First-principles data

We ran DFT (PBEsol) on Cd$_{2}$Zn$_{2}$Se$_{3}$Te (010) (space group Cm, #8) (6.3 Å film) and found that its mean NN distance is 2.485 Å, its extent of the slab's atomic coordinates along the surface normal is 5.003 Å and its shortest interatomic distance d$_{min}$ is 2.379 Å.
We ran DFT (PBEsol) on a (001) film of WGeSi (about 12 Å thick ({110} on the underlying tetragonal axes), with Hf for the outermost Ge) and found that its mean NN distance is 2.574 Å, its distance between the outermost atomic planes is 10.59 Å and its nearest-neighbour distance from a substitution site to the rest of the slab is 2.736 Å.
We ran DFT (PBEsol) on the (110) surface of chalcopyrite CuGaSe2 (space group I-42d) (4.0 Å film) and found that its mean NN distance is 2.339 Å, its extent of the slab's atomic coordinates along the surface normal is 2.805 Å and its shortest interatomic distance d$_{min}$ is 2.317 Å.
We ran PBE+D3(BJ) on a sheet of Al2TeSe (space group R3m) (3 layers) and found that its mean NN distance is 2.549 Å, its distance between the outermost atomic planes is 21.61 Å and its average spacing between neighboring layers is 8.299 Å.
We ran DFT (PBE) on Th2S3-type Ti$_{2}$O$_{3}$ (001) (space group Pnma, #62) (12.3 Å film) and found that its mean NN distance is 2.000 Å, its extent of the slab's atomic coordinates along the surface normal is 11.41 Å and its shortest interatomic distance d$_{min}$ is 1.857 Å.
When MoWSi$_{4}$ (100) (space group Cmmm, #65) (9.0 Å film) is calculated with DFT (PBEsol), the mean NN distance is 2.530 Å, the extent of the slab's atomic coordinates along the surface normal is 6.833 Å and the shortest interatomic distance d$_{min}$ is 2.501 Å.
We ran DFT-LDA on YAg$_{2}$ (100) (space group I4/mmm, #139) (9.1 Å film) and found that its mean NN distance is 2.890 Å, its extent of the slab's atomic coordinates along the surface normal is 7.267 Å and its shortest interatomic distance d$_{min}$ is 2.866 Å.
We ran DFT (r2SCAN) on α-Fe$_{2}$O$_{3}$ (0001) (8.8 Å film) and found that its mean NN distance is 1.873 Å, its extent of the slab's atomic coordinates along the surface normal is 8.098 Å and its shortest interatomic distance d$_{min}$ is 1.806 Å.
We ran DFT (r2SCAN) on HgZnSe$_{2}$ (11-20) (space group P3m1, #156) (4.1 Å film) and found that its mean NN distance is 2.429 Å, its extent of the slab's atomic coordinates along the surface normal is 2.716 Å and its shortest interatomic distance d$_{min}$ is 2.377 Å.
We ran PBE+D3(BJ) on a sheet of ZrSn3Se8 (space group P-3m1) (1 layer) and found that its mean NN distance is 2.712 Å, its distance between the outermost atomic planes is 3.230 Å and its unit-cell edge length a is 7.613 Å.
When a (100) thin film of HfTiO$_{4}$ (about 8 Å thick, with Se for the outermost O) is calculated with DFT (PBEsol), the mean NN distance is 1.946 Å, the distance between the outermost atomic planes is 9.034 Å and the nearest-neighbour distance from a substitution site to the rest of the slab is 2.548 Å.
When ZrAlC$_{2}$ (110) (space group P4/mmm, #123) (4.6 Å film) is calculated with DFT (PBEsol), the mean NN distance is 2.153 Å, the extent of the slab's atomic coordinates along the surface normal is 2.409 Å and the shortest interatomic distance d$_{min}$ is 2.093 Å.
When rutile MoO$_{2}$ (100) (space group P4$_{2}$/mnm, #136) (9.3 Å film) is calculated with DFT (PBE), the mean NN distance is 1.943 Å, the extent of the slab's atomic coordinates along the surface normal is 9.028 Å and the shortest interatomic distance d$_{min}$ is 1.888 Å.
We ran DFT (PBE) on BaNi$_{2}$As$_{2}$ (001) (space group C2/m, #12) (3.9 Å film) and found that its mean NN distance is 2.463 Å, its extent of the slab's atomic coordinates along the surface normal is 2.811 Å and its shortest interatomic distance d$_{min}$ is 2.289 Å.
We ran DFT (PBE) on zinc-blende FeN (110) (6.0 Å film) and found that its mean NN distance is 1.775 Å, its extent of the slab's atomic coordinates along the surface normal is 4.567 Å and its shortest interatomic distance d$_{min}$ is 1.743 Å.
We ran DFT (PBE) on a (100) thin film of SiO$_{2}$ (about 8 Å thick, with S for the outermost O) and found that its mean NN distance is 1.740 Å, its distance between the outermost atomic planes is 5.394 Å and its nearest-neighbour distance from a substitution site to the rest of the slab is 2.076 Å.
We ran DFT (PBE) on a (001) thin film of Fe$_{2}$NiO$_{3}$ (about 13 Å thick, with Cr for the outermost Fe) and found that its mean NN distance is 2.053 Å, its distance between the outermost atomic planes is 11.58 Å and its nearest-neighbour distance from a substitution site to the rest of the slab is 1.957 Å.
When NbAs (100) (space group I4$_{1}$md, #109) (6.9 Å film) is calculated with DFT (PBEsol), the mean NN distance is 2.541 Å, the extent of the slab's atomic coordinates along the surface normal is 5.562 Å and the shortest interatomic distance d$_{min}$ is 2.466 Å.
When fluorite-type PtAl$_{2}$ (110) (space group Fm-3m, #225) (12.6 Å film) is calculated with DFT (PBE), the mean NN distance is 2.537 Å, the extent of the slab's atomic coordinates along the surface normal is 10.35 Å and the shortest interatomic distance d$_{min}$ is 2.519 Å.
When the (100) surface of TiAu3 (space group I4/mmm) (8.5 Å film) is calculated with DFT (PBE), the mean NN distance is 2.779 Å, the extent of the slab's atomic coordinates along the surface normal is 6.497 Å and the shortest interatomic distance d$_{min}$ is 2.708 Å.
We ran PBE+D3(BJ) on a 2D slab of NbSSe (space group P-3m1, #164) (3 layers) and found that its mean NN distance is 2.508 Å, its distance between the outermost atomic planes is 15.50 Å and its average spacing between neighboring layers is 6.127 Å.
We ran DFT-LDA on CdHgSSe (11-20) (space group R3m, #160) (6.3 Å film) and found that its mean NN distance is 2.493 Å, its extent of the slab's atomic coordinates along the surface normal is 4.696 Å and its shortest interatomic distance d$_{min}$ is 2.431 Å.
When the (010) surface of Pt2NiCd (space group C2/m) (5.5 Å film) is calculated with DFT-LDA, the mean NN distance is 2.539 Å, the extent of the slab's atomic coordinates along the surface normal is 4.512 Å and the shortest interatomic distance d$_{min}$ is 2.439 Å.
We ran DFT (PBE) on cubic AlN (110) (space group F-43m, #216) (15.6 Å film) and found that its mean NN distance is 1.876 Å, its extent of the slab's atomic coordinates along the surface normal is 13.99 Å and its shortest interatomic distance d$_{min}$ is 1.794 Å.
When a 2D slab of 2H-WS$_{2}$ (3 layers) is calculated with r2SCAN+rVV10, the mean NN distance is 2.409 Å, the distance between the outermost atomic planes is 15.67 Å and the average spacing between neighboring layers is 6.273 Å.
When the (001) surface of ullmannite-type PdSbS (space group P213) (9.4 Å film) is calculated with DFT (PBE), the mean NN distance is 2.490 Å, the extent of the slab's atomic coordinates along the surface normal is 7.792 Å and the shortest interatomic distance d$_{min}$ is 2.449 Å.
When Hf$_{2}$TiCN$_{2}$ (11-20) (space group P3m1, #156) (7.9 Å film) is calculated with DFT (r2SCAN), the mean NN distance is 2.112 Å, the extent of the slab's atomic coordinates along the surface normal is 6.287 Å and the shortest interatomic distance d$_{min}$ is 2.027 Å.
We ran DFT (PBEsol) on rutile VO$_{2}$ (100) (space group P4$_{2}$/mnm, #136) (6.8 Å film) and found that its mean NN distance is 1.826 Å, its extent of the slab's atomic coordinates along the surface normal is 6.481 Å and its shortest interatomic distance d$_{min}$ is 1.775 Å.
We ran DFT (PBE) on InGaBAs$_{3}$ (11-20) (space group P3m1, #156) (3.9 Å film) and found that its mean NN distance is 2.252 Å, its extent of the slab's atomic coordinates along the surface normal is 2.835 Å and its shortest interatomic distance d$_{min}$ is 2.003 Å.
We ran DFT (PBEsol) on CoPdNi (110) (space group I4mm, #107) (3.7 Å film) and found that its mean NN distance is 2.351 Å, its extent of the slab's atomic coordinates along the surface normal is 1.995 Å and its shortest interatomic distance d$_{min}$ is 2.270 Å.
When HfTi$_{3}$ (110) (space group P4/mmm, #123) (10.6 Å film) is calculated with DFT (PBE), the mean NN distance is 2.814 Å, the extent of the slab's atomic coordinates along the surface normal is 8.562 Å and the shortest interatomic distance d$_{min}$ is 2.720 Å.
When YCoO$_{3}$ (11-20) (space group R-3c, #167) (5.3 Å film) is calculated with DFT-LDA, the mean NN distance is 1.913 Å, the extent of the slab's atomic coordinates along the surface normal is 4.571 Å and the shortest interatomic distance d$_{min}$ is 1.818 Å.